Simulation summary

According to rev-vdW-DF2, GaH3 (Immm) has a formation energy from the elements of 0.33 eV atom⁻¹.
According to r²SCAN, sodium tin trichloride (R3c) has a formation energy from the elements of -1.52 eV atom⁻¹.